Crystal, System, Functional, Remark, Segregation energy relative to a substitutional site in bulk Rh (negative = favorable segregation) [eV]
Ru at the coincidence interface of Rh(111) with N-terminated WC-type TaN(0001), "substituting for Rh 0.8 Å from the interface plane, one solute atom per 1.00 nm², matched at 16:13 surface cells, rotated by 13.9°, TaN strained by 1.5% and 1.5%", r2SCAN, "not checked against measurements; an idealized interface, with no sites tried inside the TaN", 0.03
Zr at the Σ9 (221)[1-10] symmetric tilt grain boundary in fcc Rh, "substituting for Rh 2.4 Å from the boundary plane, one solute atom per 0.87 nm²", r2SCAN, this method missed its lab check, -0.06
Sn at the Rh(111)/TiN(111) coincidence interface with Ti-terminated TiN, "solute at the most open of the Rh sites, 1.00 nm² of interface per solute, matching 16:13 surface unit cells, rotated 13.9°, TiN at -0.4% and -0.4% strain", r2SCAN, "not checked against measurements; an idealized interface, with no sites tried inside the TiN", 0.64